Simulation summary

Formula  Case  Theory  Remark  Initial-state Zn 1s core-level shift (CLS) from the mean Zn binding energy in the defect-free film [eV]  Initial-state Zn 1s core-level shift (CLS) from the same atom's binding energy in the pristine structure [eV]
low-density amorphous InGaZnO4 (5.24 g/cm³)  Zn atom (bonded to 3 O; to 4 O without the defect; 2.60 Å from the defect) at an O vacancy (charge 0; the missing O was bonded to 1 In, 1 Ga and 1 Zn; nearest metals In at 1.4 Å, Ga at 1.4 Å, Zn at 2.6 Å, Zn at 3.4 Å and Zn at 3.5 Å)  r2SCAN  not checked against measurements; a learned potential made the glass; with the core hole its sign may differ  0.82  1.10
amorphous In-Zn oxide (In:Zn = 1:1)  Zn atom (bonded to 4 O; 2.47 Å from the defect) at an O vacancy (charge +2; the missing O was bonded to 1 In and 3 Zn; nearest metals Zn at 2.3 Å, Zn at 2.3 Å, Zn at 2.5 Å, In at 2.5 Å and Zn at 3.0 Å)  r2SCAN  not checked against measurements; a learned potential made the glass; without the cell's charged background, about 0.2 eV higher per unit of positive charge; with the core hole its sign may differ  0.87  0.84
non-crystalline In–Ga–Zn oxide with [In]:[Ga]:[Zn] = 1:1:4  Zn atom (bonded to 4 O; 3.01 Å from the defect) at interstitial H (charge -1; as H on metal; nearest metals In at 1.8 Å, In at 2.0 Å, Zn at 3.0 Å, Zn at 3.0 Å and Zn at 3.2 Å)  r2SCAN  not checked against measurements; a learned potential made the glass; usually not the lowest form at this charge; includes a lasting rearrangement of the glass; without the cell's charged background, about 0.2 eV higher per unit of positive charge; with the core hole its sign may differ  0.28  -0.25
amorphous In-Ga-Zn oxide (In:Ga:Zn = 1:1:2)  Zn atom (bonded to 4 O; 2.37 Å from the defect) at interstitial H (charge +1; as a hydroxyl; nearest metals Zn at 2.2 Å, Zn at 2.4 Å, Zn at 2.5 Å, Ga at 2.5 Å and In at 2.7 Å)  r2SCAN  not checked against measurements; a learned potential made the glass; without the cell's charged background, about 0.2 eV higher per unit of positive charge; with the core hole its sign may differ  0.13  0.19
amorphous In-Zn mixed oxide with a molar In-to-Zn ratio of 1:3  Zn atom (bonded to 4 O; 3.83 Å from the defect) at an O vacancy holding one H (charge -1; as H on metal; the missing O was bonded to 1 In and 3 Zn; nearest metals Zn at 1.5 Å, Zn at 1.8 Å, In at 2.0 Å, Zn at 2.5 Å and Zn at 3.1 Å)  r2SCAN  not checked against measurements; a learned potential made the glass; it may ionize in a larger cell; metals trap two of the electrons, and in HSE06 such forms are almost never as stable as charge +1; without the cell's charged background, about 0.2 eV higher per unit of positive charge; with the core hole its sign may differ  0.30  -0.05
amorphous In-Zn oxide (In:Zn = 1:5)  Zn atom (bonded to 5 O; 2.81 Å from the defect) (the lower in shift of 2 such) at interstitial H (charge +1; as a hydroxyl; nearest metals Zn at 2.4 Å, In at 2.8 Å, Zn at 2.8 Å, Zn at 2.8 Å and In at 2.9 Å)  r2SCAN  not checked against measurements; a learned potential made the glass; includes a lasting rearrangement of the glass; without the cell's charged background, about 0.2 eV higher per unit of positive charge; with the core hole its sign may differ  -0.26  -0.02
amorphous Ga-Zn oxide (Ga:Zn = 1:1)  Zn atom (bonded to 4 O; 3.69 Å from the defect) at an O vacancy (charge 0; the missing O was bonded to 2 Ga and 1 Zn; nearest metals Ga at 1.4 Å, Zn at 1.8 Å, Ga at 2.1 Å, Ga at 3.3 Å and Zn at 3.3 Å)  r2SCAN  not checked against measurements; a learned potential made the glass; with the core hole its sign may differ  0.02  -0.10
non-crystalline In–Ga–Zn oxide with [In]:[Ga]:[Zn] = 1:3:2  Zn atom (bonded to 4 O; 3.44 Å from the defect) at an O vacancy holding one H (charge +1; as H on metal; the missing O was bonded to 3 Ga and 1 Zn; nearest metals Ga at 1.8 Å, Ga at 2.2 Å, Ga at 2.3 Å, Zn at 2.3 Å and Ga at 2.9 Å)  r2SCAN  not checked against measurements; a learned potential made the glass; without the cell's charged background, about 0.2 eV higher per unit of positive charge; with the core hole its sign may differ  0.46  0.08